Simulation summary

[hybrid DFT (HSE06)] Ta₂Ti₃Mn (R3̄m): density of states within about 0.2 eV of the Fermi energy = 0.647 states/eV per atom
[DD-RSH-CAM] CsSrCO₃F (P6̄m2): calculated band gap E_g = 9.07 eV
[hybrid DFT (HSE06)] WO₃ (P4/nmm): unit cell dimension a = 5.280 angstrom, c = 3.981 angstrom, volumetric mass density = 6.936 g/cm3, mean nearest-neighbour distance = 1.807 angstrom, shortest W–neighbor distance in the first coordination shell = 1.725 angstrom, longest W–neighbour distance in the first coordination sphere = 1.888 angstrom; vs lab value: a = 5.25, c = 3.915 Å (tetragonal, above 700 °C); WO3 (P21/c): density = 7.16 g/cm³ (crystalline, approximate)
[TASK] BaZrN₂ (I4̄2d) (remark: doubtful): average electron effective mass = 0.89 m₀